When a pair made of Zn at a substitutional site and a Co interstitial defect in diamond cubic Si [Fd-3m, No. 227] (most favourable atomic arrangement for each defect charge) is calculated with DD-r2SCAN, the relaxation volume for q = -1, E_F at the VBM is 3.3 Å^3, the ΔV_rel (q = -1, E_F = E_C) is 6.1 Å^3, the strain derivative of the defect formation energy, dE_f/dε, for biaxial tension in the (001) plane, q = -1, E_F at the VBM is -26 meV/%, the strain derivative of the defect formation energy for uniaxial stress along [110] (tensile strain positive), charge state -1, E_F at the VBM, minimum over defect orientations is -21 meV/% and the formation energy change per unit tensile strain under [110] uniaxial stress, highest value over orientations, q = -1, E_F at the valence band maximum is -4 meV/%.
We ran rev-vdW-DF2 on SiHI2 adsorbed on Si-terminated PtSi(011) (axes b < a < c) precovered with 3.8 CH3 per nm² (supercell area of 1.58 nm²) and found that its adsorbate net charge from Bader charge analysis is -0.19 e, its change in surface work function after adsorption is 0.11 eV and its highest-frequency harmonic mode of the adsorbate is 2135 cm^-1.
When an Ag atom occupying an Al lattice site in 2H-AlN (total spin moment of 2 μB in the 0 charge state and 1 μB in the -1 charge state) is calculated with HISS, the configuration coordinate displacement ΔQ for the 0/-1 transition is 1.05 amu^½ Å and the largest atomic displacement between the 0 and -1 charge states is 0.06 Å.
When an Al vacancy near the interface of SiO2 on the polar faces of Al0.25Ga0.75N (3.9 Å into the Al0.25Ga0.75N from interface 2, the N face, (000-1), of Al0.25Ga0.75N against SiO2, at a site bonded to 4 N) is calculated with TASK (remark: one site in one model; the defect moves or rebonds away from this site; not converged with the cell's size; the same calculation in HSE06 missed its lab check), the U_eff (q = +3) is 1.27 eV.
We ran binary-encounter-Bethe (BEB) theory on G0W0 levels//ωB97X-D3(BJ) on gaseous B(OH) (name: hydroxoboron) (remark: not checked against measurements) and found that its total cross section for ionization by electron impact at 70 eV is 3.84 Å², its total cross section for ionization by electron impact at 100 eV is 3.77 Å², its total cross section for ionization by electron impact at 200 eV is 3.06 Å², its total cross section for ionization by electron impact at 500 eV is 1.84 Å² and its total cross section for ionization by electron impact at 1000 eV is 1.13 Å².
When ZnTe (F-43m) with Na on 3.12% of the Zn sites (5.6×10²⁰ cm⁻³) (periodic array of neutral dopants, at the undoped r2SCAN+rVV10 lattice, no spin-orbit coupling) is calculated with TASK on r2SCAN geometries (remark: the same calculation in HSE06 missed its lab check), the calculated bandgap shift of the undoped host with the same number of holes and a uniform compensating background is 0.012 eV, the increase in the absorption threshold energy on adding the same number of holes to the undoped host in jellium is 0.293 eV, the optical effective mass of the undoped host with the same number of holes in a jellium background is 0.520 m0 and the bare plasma energy of the undoped host with the same number of holes in jellium is 1.21 eV.
When a pair made of a B atom occupying a Mg lattice site and a Na atom occupying a Mg lattice site in periclase (MgO) (Q = -1, S = 1/2, point group ~Cs) is calculated with DD-PBE0 on HSE06 geometries, the spin population summed over all B atoms is 0.66 electrons, the spin population summed over all Mg atoms is 0.05 electrons, the spin population summed over all Na atoms is 0.00 electrons and the spin population summed over all O atoms is 0.28 electrons.
We ran HSE06 on substitutional W_Si near the interface of Si₄O₅N₂ with an Si(001) substrate (d = 1.4 Å from interface 2 into a-Si₄O₅N₂, first shell 1 N / 3 O) (remark: one site in one model) and found that its net spin magnetic moment in charge state +2 is 0.00 μB, its length of the shortest bond formed by the W atom, with O, charge state +2 is 1.755 Å and its IAO atomic charge of W for the defect in charge state +2 is 1.66 e.
We ran harmonic transition-state theory on r2SCAN+rVV10//rev-vdW-DF2 on the reaction CH3CH(CH3)OH* → CH3CH(CH2)OH* + H* on Rh(111) precovered with 3.0 CH2CHCH2 per nm² (1.01 nm² cell) (remark: the same calculation in rev-vdW-DF2 missed its lab check on clean surfaces' barriers; any barrier to entering the layer is left out; the slab's lower magnetic state isn't used; may be too fast, as any rise to the separated fragments isn't counted) and found that its log10(s_r) at 300 °C, with s_r the reactive sticking coefficient without blocking by the layer is -2.8.
We ran B3LYP-D4/C-PCM on the first transition state in the aqueous oxidation of the Si-Si bond of Si(OH)2-Si on an edge of a ten-atom cage cut from silicon and capped with H, as on a (100) face (a cluster model of silicon) by H2O2 with HF (3 further explicit waters, etchant at 1 mol/L, its parts already together, multistep oxidation; at this point: Si-O forms and H transfer) and found that its interatomic distance r(Si-Si) for the bond to the departing group is 2.366 Å, its absolute value of the imaginary frequency is 571 cm^-1, its Si···O distance for the bond being formed is 2.007 Å and its attack angle relative to the bond to the leaving group is 85 degrees.
When the reaction OH* + CF3COOH → O2CCF3* + H2O (surface group's replacement) on low-cristobalite SiO₂(101) with 4.9 single silanol groups per square nanometre (1.63 nm² supercell) is calculated with rev-vdW-DF2//r2SCAN+rVV10 (remark: not checked against measurements; a higher saddle may lie on the way; the saddle covers only a later part of the step; the saddle covers only part of the step), the ΔE‡_rev (adsorbed products) is 0.65 eV.
When a layer of atomic O on the Mo/Si-terminated tetragonal MoSi2(110) surface (oxygen coverage 9.3 nm⁻²) is calculated with rev-vdW-DF2 (remark: this method missed its lab check on pure metals), the mean adsorption energy per O atom, O taken from gaseous H₂O minus H₂, negative if exothermic is -0.83 eV.
When a pair made of a Lu atom occupying a Hf lattice site and a Si atom occupying a Hf lattice site in monoclinic HfO₂ [P2₁/c, No. 14] (charge 0, spin 1/2, about C1 symmetry, nucleus: Lu with 7 O at 2.13 to 2.85 Å, part of the defect, 4.64 Å from the atom with the most spin) is calculated with HSE06 (remark: a lower, rearranged state exists), the spin density integrated over the atom's Voronoi cell is 0.003 electrons, the site-projected net spin of p character (PAW sphere) is 0.001 electrons and the f-projected spin magnetization within the atom's PAW sphere is 0.001 electrons.
We ran binary-encounter-Bethe (BEB) theory on Hartree-Fock orbitals with an ωB97M-V threshold on gaseous GaCl(PH3) (name: chloro(phosphine)gallium) (remark: this method missed its lab check) and found that its maximum total electron-impact ionization cross section is 11.4 Å².
When Al(iPr-amd)(C2H5)2 adsorbed on Al/Cu-terminated θ-CuAl2(101) (iPr-amd: N,N'-diisopropylacetamidinate) is calculated with r2SCAN+rVV10//rev-vdW-DF2 (remark: the same calculation in rev-vdW-DF2 missed its lab check), the adsorption energy E_ads (negative = bound) is -1.18 eV and the E_form using solid Al and CH₄, NH₃ and H₂ gases as references is 8.22 eV.
When the monocation [Ti(C₄H₅O₆)(OH)₂(H₂O)₂]⁺ in water solution (distorted octahedral, singlet, ligand bound by 1 alcohol O and 1 alcohol OH, protonated at carboxyl O ×2 and coordinated alcohol O; ligand, in any protonation state: L-tartrate) is calculated with B3LYP-D4/C-PCM with no outer waters, the O–H distance for the bond involving the most positive hydrogen atom is 0.972 Å, the ZPVE is 477.7 kJ mol⁻¹ and the CN_Ti is 6.
When an O atom (bonded to 1 In, 1 Ga and 1 Zn; 2.54 Å from the defect) at interstitial H (charge +1; as a hydroxyl; nearest metals Ga at 2.2 Å, Zn at 2.4 Å, Zn at 2.4 Å, Zn at 2.5 Å and In at 2.7 Å) in a-InGaZnO₄ obtained at a quenching rate of 3 K ps⁻¹ is calculated with HSE06 on r2SCAN geometries (remark: such values missed their lab check; a learned potential made the glass), the ¹⁷O quadrupolar coupling constant C_Q is 4.65 MHz.
We ran optB88-vdW//rev-vdW-DF2 on the reaction WOF4* + Si* → WOF3* + SiF* on Si-terminated tetragonal WSi2(112) precovered with 14.5 Si per nm² (1.24 nm² cell) (remark: the same calculation in rev-vdW-DF2 missed its lab check on clean surfaces' barriers; the surface itself rearranges; the layer rearranges into a higher form than its reference, and a lower one may exist; the search may have missed a lower arrangement of the layer; the clean surface was searched harder than the layer; it binds differently on the clean surface) and found that its change in apparent activation energy relative to the clean surface, both measured from the gas phase is 0.45 eV.
We ran rev-vdW-DF2 on the reaction Hf(NH2)CpCl* → HfCpCl* + NH2* on Hf/N-terminated HfN(100) (remark: this method puts whole depositions too far uphill) and found that its reaction energy with each species adsorbed separately is 0.59 eV.
When atomic N adsorbed on Ge(111), with one H on each top Ge atom (coverage 0.80 per nm², reacted: NH (with H from the surface, on Ge)) is calculated with rev-vdW-DF2//r2SCAN+rVV10 (remark: not checked against measurements; other products may be lower), the reactive adsorption energy E_ads vs. gas-phase adsorbate (more negative = stronger binding) is -3.67 eV.
When the reaction Si3H8(g) → SiH(SiH3)2* + H* (dissociative adsorption; SiH(SiH3)2 goes to the Ge atom and H to the Sn atom) at the two atoms of one dimer (bare Ge and bare Sn) on otherwise H-covered Ge(001) with a (2×1) reconstruction (2.56 nm² supercell) is calculated with HSE06-D3(BJ)//r2SCAN+rVV10 with a ωB97M-V cluster correction (remark: not checked against measurements), the pre-reaction adsorption energy, negative when bound is -0.77 eV and the reaction energy with the separated reactants as the zero of energy, to the product is -1.91 eV.
When an In atom (bonded to 5 O at 2.05 to 2.21 Å) in amorphous phase of In-Ga-Zn-O with 5:1:3 cation stoichiometry (undefected host, quenched structure no. 6) is calculated with HSE06 on r2SCAN geometries (remark: such values missed their lab check, which had only other elements; a learned potential made the glass), the ¹¹⁵In quadrupole coupling C_Q (eQV_zz/h) is -189 MHz.
We ran HSE06 on a pair made of a F atom occupying an O lattice site and an O monovacancy in HfSiO₄ [I4₁/amd, No. 141] (charge -2, spin 1/2, about Cs symmetry, nucleus: Hf with 7 O at 2.20 to 2.72 Å and 1 Si at 2.51 Å, with the most spin) (remark: hardly checked against measurements for such a metal; the orbital term is left out, and may be large; the isotropic part lacks core polarization) and found that its isotropic hyperfine coupling constant of ¹⁷⁷Hf is -50.1 MHz and its ¹⁷⁷Hf anisotropic hyperfine parameter b (A∥ = a + 2b) is -11.7 MHz.
We ran HSE06-D3(BJ)//r2SCAN+rVV10 on the reaction H2O(g) → OH* + H* (dissociative adsorption; OH goes to the Ga atom and H to the P atom) at the two atoms of one dimer (bare Ga and bare P) on clean GaP(001)-2×4 with mixed dimers (2.36 nm² cell) (remark: its k-points omit Γ, so the gap may be too wide) and found that its calculated initial band gap E_g of the thin slab with its surface states is 1.94 eV, its E_HOMO (slab, vs. vacuum, before reaction) is -5.05 eV, its lowest unoccupied energy level of the starting slab with respect to vacuum is -3.12 eV, its calculated thin-slab E_g at the TS including surface states is 1.95 eV and its calculated energy gap of the thin slab including surface states with the products bound to the surface is 1.88 eV.
We ran PBEsol on HSE06 geometries on an As atom occupying a Ga lattice site in β-Ga₂O₃ (charge +1, spin 1/2, on the Ga site with 4 O at a mean 1.84 Å, about Cs symmetry, nucleus: Ga with 6 O at 1.92 to 2.11 Å, 3.54 Å from the atom with the most spin, mean of 2 alike) (remark: this charge is never the stable one; the isotropic part lacks core polarization) and found that its isotropic hyperfine parameter a(⁶⁹Ga) is 81.2 MHz and its anisotropic part (A∥ − a_iso)/2 of the ⁶⁹Ga hyperfine interaction is 2.31 MHz.
When a single Hf adatom at a close-packed step on vicinal Ta(110) is calculated with transition-state theory on RPBE with PBEsol's prefactor (remark: the same calculation in r2SCAN+rVV10 missed its lab check on barriers), the per-path rate constant for hopping along the foot of the step at 25 °C is 1.1e+06 s⁻¹, the per-path rate constant for hopping along the foot of the step at 100 °C is 1.9e+07 s⁻¹, the per-path rate constant for hopping along the foot of the step at 250 °C is 5e+08 s⁻¹ and the per-path rate constant for hopping along the foot of the step at 400 °C is 3e+09 s⁻¹.
When an Au atom occupying a Si lattice site in 4H-SiC [P6₃mc, No. 186] (4H polytype, charge +1, spin 1, on the hexagonal site of Si, about Cs symmetry, nucleus: Si with 4 C at 1.86 to 1.88 Å, 1.86 Å from the atom with the most spin, mean of 2 alike) is calculated with DD-PBE0 on HSE06 geometries (remark: the ground state is unsure), the spin density integrated over the atom's Voronoi cell is 0.010 electrons.
We ran ωB97M-V without VV10//ωB97X-D3(BJ) on gaseous Ni(dmae)2 (name: bis(2-dimethylaminoethoxo)nickel) (remark: not checked against measurements) and found that its rotationally averaged electronic polarisability in the static limit is 21.9 Å^3.
When As-doped Si₃Ge (P-4m2, 1.04% of Si sites substituted, 3.8×10²⁰ cm⁻³) (ordered-alloy crystal, periodically repeated neutral dopant, C2v site next to 2 Si and 2 Ge, fixed undoped r2SCAN cell, no spin–orbit coupling) is calculated with HSE06 on r2SCAN geometries (remark: not checked against measurements), the calculated undoped band-gap energy E_g0 is 0.905 eV.
We ran PBEsol on the band of the wag of CH2 bonded to C and Ru (the higher in wavenumber of 2 such; one mode per cell) at the reacting site after the step Ru(dmbd)(CO)3 → Ru(dmbd)(CO)2* + CO (dmbd = 2,3-dimethylbutadiene) on β-Si₃N₄(0001) covered with NH₂ (6.0 nm⁻²) and NH (6.0 nm⁻²) (1.5 nm² surface cell) (remark: such values missed their lab check in r2SCAN+rVV10; the product may have lower forms) and found that its harmonic frequency ω is 948 cm^-1.
When a C atom (in C3H7O; bonded to 3 H and C; one of 2 alike) of the adsorbed product of the step Ti(OiPr)4 → Ti(OiPr)3* + OiPr* on bare wurtzite ZnO(10-10) (coverage 0.75 per nm²) is calculated with r2SCAN+rVV10 (remark: the product may have lower forms), the shortest C–H bond is 1.09 Å, the longest C-H bond distance is 1.10 Å, the d_C-C is 1.52 Å and the perpendicular height above the outermost heavy atom of the adsorbate-free substrate is 3.1 Å.
When the aqueous protolytic equilibrium [Co(C₄H₅O₆)(H₂O)₄]²⁺ ⇄ [Co(C₄H₄O₆)(H₂O)₄]⁺ + H⁺ (ligand, in any protonation state: L-tartrate) is calculated with ωB97M-V/SMD//B3LYP-D4 with 12 explicit outer waters (remark: this method missed its lab check; the method's mean absolute error on like measurements is 1.6 log units), the pKa (25 °C) is 1.3 and the standard Gibbs energy of reaction (Δ_rG°) at 25 °C is 7.6 kJ mol⁻¹.